Simulation summary

- CH2(ads) on Cu(111): rev-vdW-DF2 shortest bond from adsorbate C to surface Cu 1.98 Å, longest C-H bond length within the adsorbate 1.11 Å